Calculated properties

When Ir₃La deposited on a-ZrO₂ is calculated with r2SCAN with HSE06 band edges (remark: a learned potential made the glass; doubtful), the p-type barrier height is 4.07 eV.

We ran r2SCAN with HSE06 band edges on AlBa deposited on a-SiO₂ (remark: a learned potential made the glass; doubtful) and found that its p-type barrier height is 6.50 eV.

When Pt₃Rh deposited on a-HfO₂ is calculated with r2SCAN with HSE06 band edges (remark: a learned potential made the glass; doubtful), the p-type barrier height is 2.81 eV.

When BaSi deposited on a-Al₂O₃ is calculated with r2SCAN with HSE06 band edges (remark: a learned potential made the glass; doubtful), the p-type barrier height is 5.06 eV.

We ran r2SCAN+rVV10 with HSE06 band edges on the CoSi₂(111)/1L-Bi₂Se₃ contact (remark: this method failed a lab check: a barrier's change between two contacts, against spectra) and found that its p-type barrier height is 1.31 eV.

We ran r2SCAN with HSE06 band edges on Mo deposited on a-HfSiO₄ (remark: a learned potential made the glass; doubtful) and found that its p-type barrier height is 4.75 eV.

When Pt₃Ta deposited on a-HfO₂ is calculated with r2SCAN with HSE06 band edges (remark: a learned potential made the glass; doubtful), the p-type barrier height is 3.34 eV.

When amorphous Ta0.6Nd0.4O1.28N0.55 on 4H-SiC is calculated with r2SCAN with hybrid band edges (remark: a learned potential made the glass; 4f levels left out), the Ev(semiconductor) - Ev(insulator) is 1.28 eV.

We ran r2SCAN with hybrid band edges on GaN with an a-Al₂Mg₂O₅ overlayer (remark: a learned potential made the glass) and found that its Ev(semiconductor) - Ev(insulator) is 1.55 eV.

We ran r2SCAN with HSE06 band edges on BaW deposited on a-Al₂O₃ (remark: a learned potential made the glass; doubtful) and found that its p-type barrier height is 5.04 eV.

We ran r2SCAN with HSE06 band edges on Pt₃Tl deposited on a-HfO₂ (remark: a learned potential made the glass; doubtful) and found that its p-type barrier height is 3.24 eV.

We ran r2SCAN with HSE06 band edges on Pt₃Ni deposited on a-HfSiO₄ (remark: a learned potential made the glass; doubtful) and found that its p-type barrier height is 3.50 eV.